DFT results

crystal  symmetry  method  result
Al$_3$CrO$_6$  P2$_1$/m, No. 11  r²SCAN+U  share of the equilibrium shape on its main form of face 47 %
thorium diphosphate  P$\bar{1}$, No. 2  r2SCAN meta-GGA  volume 17.2 Å³/atom